DFT results

MgCa$_{2}$F$_{6}$ in I4/mmm, tetragonal | PET-MAD-S 1.6 (machine-learned potential) (remark: without LO-TO splitting) | highest phonon wavenumber at q = 0 (without LO–TO splitting): 651 1/cm
Sc4InSnC2 in P-6m2 | HSE06 | formation energy from the elements: -0.77 eV atom⁻¹
BiCa in P6$_{3}$/mmc, hexagonal, -1.6% isotropic strain within the (0001) plane | HSE06 (remark: doubtful: the k-mesh, or the interpolation on it, may be too coarse) | density of states N(E) averaged over approximately E$_{F}$ ± 0.2 eV: 0.116 states/eV per atom
RuYNaH$_{6}$ in F-43m, cubic, -0.8% isotropic strain within the (111) plane | B3LYP | theoretical band gap: 4.37 eV
Hg$_{4}$Zn$_{2}$Se$_{5}$Te in P3m1, trigonal, +1% isotropic strain within the (10-10) plane | HISS | total energy per atom referenced to zero strain: 1.733 meV atom⁻¹ | half-trace of the in-plane stress tensor (compression negative): 0.955 GPa
ordered Ge$_{0.4}$Si$_{0.6}$ in R3m, rhombohedral | HISS | theoretical direct band gap: 2.072 eV
In$_{2}$Co$_{2}$Sr in I4/mmm, tetragonal | r2SCAN | average volume per atom: 21.3 Å³ per atom
InSbTe$_{3}$ in P2$_{1}$/m, monoclinic, keeping the BiSbTe$_{3}$ lattice | PBE0 (remark: doubtful) | theoretical direct band gap: 1.416 eV
Br1 I1 K4 O1 in I4mm | PBEsol | C$_{33}$: 31.30 GPa | C$_{44}$: 4.45 GPa | Poisson's ratio (Hill): 0.286 | polycrystalline longitudinal sound velocity: 3.089 km/s | polycrystalline transverse sound velocity: 1.692 km/s | Debye characteristic temperature from elastic data: 176.1 K
Ga2Al3P2Sb3 in R3m, at 6 GPa | HSE06 | volume strain ε$_{V}$: -7.471 %
Ga$_{2}$V$_{2}$Y in I4/mmm, tetragonal, under an applied pressure of 15 GPa | PET-OMat-S (machine-learned potential) (remark: without LO-TO splitting) | highest phonon wavenumber at q = 0 (without LO–TO splitting): 307 1/cm
ordered Sc$_{0.25}$In$_{0.25}$Al$_{0.5}$N in R-3m, rhombohedral, under an applied pressure of 5 GPa | r2SCAN | average volume per atom: 9.9 Å³ per atom
ZnLa$_{2}$Ca in P4/mmm, tetragonal, +1.6% isotropic strain within the (100) plane | HSE06 | lowest optical phonon frequency at Γ (imaginary shown as negative): 76.16 1/cm
MoNb in Pm-3m, cubic | r2SCAN-L | formation energy from the elements: -0.13 eV atom⁻¹
Ga$_{4}$Ni$_{3}$CoGe$_{4}$ in I-42m, tetragonal, uniaxial ε_[110] = -3.6%, ε$_{⊥}$ = 0 | PBEsol | lowest optical phonon frequency at Γ (imaginary shown as negative): 91.26 1/cm
YLaO$_{2}$H$_{2}$ in P-4m2, tetragonal | LDA | formation energy from the elements: -2.51 eV atom⁻¹